Task: estimate the PBE0-D3(BJ)//ωB97X-D3(BJ) result for the gas-phase ion-pair dissociation e⁻ + InCl2Br → InClBr⁺ + Cl⁻ + e⁻ (remark: not checked against measurements).
Answer: thermochemical threshold energy at 0 K 8.04 eV

Task: estimate the r²SCAN+rVV10 result for a free-standing (0001) film of 8 cation layers cut from α (corundum, R-3c) Al2O3 (indexed on a 4.8 × 4.8 × 13.0 Å cell, with 1 × (3 O replaced by 2 N) on each face per 20 Å² cell) (remark: not checked against measurements; it may have no barrier to the lower form; only metastable).
Answer: surface stress along the cell's 4.75 Å edge (positive if tensile) -9.41 N/m, surface stress perpendicular to the cell's 4.75 Å edge (positive if tensile) -7.18 N/m and magnitude of the shear surface stress along the cell's 4.75 Å edge 1.80 N/m

Q: What does rev-vdW-DF2 give for Ru in place of one Si atom 1.5 Å below the Si-terminated CoSi2(111) surface (remark: this method missed its lab check on pure metals; the thin clean slab is slightly more stable with its upper planes slid)?
A: The substitution energy (Ru taken from solid Ru, Si returned to solid Si) is 0.72 eV and the segregation energy (from the like site 6.1 Å deep, negative if this site is favored) is 0.34 eV.

Q: What does LAK on r²SCAN geometries give for an O atom (neighbours Ga at 2.01 Å (which has 5 O), Zn at 2.07 Å (5 O), In at 2.16 Å (4 O), In at 2.35 Å (6 O); 2.1 Å from the defect) at an O vacancy (charge +1; the missing O was bonded to 2 In and 1 Ga; nearest metals In at 1.9 Å, In at 2.0 Å, Ga at 2.1 Å, Ga at 2.9 Å and In at 3.5 Å) in amorphous InGaZnO4 of low density (5.24 g/cm³) (remark: not checked against measurements; a learned potential made the glass; this form is never the stable one in HSE06)?
A: The isotropic ¹⁷O hyperfine coupling is -89.0 MHz, the principal ¹⁷O hyperfine value (smallest in size) is -73.0 MHz, the principal ¹⁷O hyperfine value (middle in size) is -74.0 MHz and the principal ¹⁷O hyperfine value (largest in size) is -119 MHz.

Task: estimate the r²SCAN+rVV10 result for lone silver atom on a free-standing one-layer 1H-WS2 membrane with a small pore of two neighbouring missing S columns (at the transition state for passing through).
Answer: distance from the sheet's mid-plane 0.00 Å, Bader charge of Ag -0.07 e, Hirshfeld moment of Ag 0.11 μB, net spin moment 1 μB, shortest Ag-W distance 2.37 Å and shortest Ag-S distance 2.67 Å

Task: estimate the PBE0-D3(BJ)//ωB97X-D3(BJ) result for H⁺ fragment ion production via e⁻ + AlHI2 → AlI2 + H⁺ + 2e⁻ in the gas phase (remark: not checked against measurements).
Answer: thermochemical threshold energy at 0 K 16.81 eV

Q: What does rev-vdW-DF2//r²SCAN+rVV10 give for AlEt3 adsorbed on amorphous SiO2 with 4.1 OH per nm² (coverage 0.69 per nm², intact) (remark: the same calculation in r2SCAN+rVV10 missed its lab check; one small patch, and a learned potential made the glass; counts from the monomer, though the vapour can be largely dimers; the surface is metastable, as it has a lower form; at best metastable, as a reacted form is lower in r2SCAN+rVV10)?
A: The adsorption energy (negative if bound) is -1.00 eV.

Task: estimate the hybrid DFT (HSE06) result for MgO [Fm-3m].
Answer: on-site force constant of Mg (in any direction) 12.3 eV/Å²

Task: estimate the PBEsol ΔSCF on r²SCAN+rVV10 geometries result for an N atom (bonded to 2 C and 2 Al; one of 2 alike) of gaseous tris(dimethylamido)aluminium dimer ([Al(NMe2)3]2) (isolated molecule) (remark: its lab check passed, but lacked some of these elements).
Answer: core-level N 1s binding energy (from the vacuum level, calibrated to one measured line) 404.36 eV and core-level N 1s binding-energy shift (relative to N bonded to 3 H in gaseous NH3) -1.16 eV

Task: estimate the r²SCAN + spin-orbit coupling result for Al2Ru2LaB [P4/mmm] (r2SCAN structure).
Answer: mean Fermi velocity 4.53 ×10⁵ m/s

Task: estimate the r²SCAN ΔSCF on r²SCAN+rVV10 geometries result for a C atom (in C6H17HfN2O; bonded to 3 H and N; one of 2 alike) of the adsorbed product of the step O-Hf(NEtMe)3* + H2O → O-Hf(NEtMe)2(OH)* + HNEtMe (earlier: Hf(NEtMe)4 binds at O-H and loses NEtMe as HNEtMe) on hydroxylated monoclinic HfO2(-111), with 2.3 terminal OH and 2.3 bridging OH per nm² (coverage 0.76 per nm²) (remark: its lab check passed, but had no case like this; the product may have lower forms).
Answer: core-level C 1s binding energy (from the vacuum level of the adsorbate-free surface, calibrated to one measured line) 290.75 eV

Q: What does r²SCAN on r²SCAN+rVV10 geometries give for an O atom (in HO2; bonded to H and O) of reacted O3 (split into OH (with H from the slab, on Si) and HO2 (with H from the slab, on Si)) on (0001)-oriented 4H-SiC with all top-layer Si atoms capped 1:1 by H (coverage 1.02 per nm²) (remark: other products may be lower; less sure, as electrons probably drifted into a level that the hole pulls down)?
A: The Bader charge of O (with the core hole, counting its charge) is -0.43 e and the adsorbate's gain of Bader electrons with the core hole (which overstates the charge transfer) is 0.39.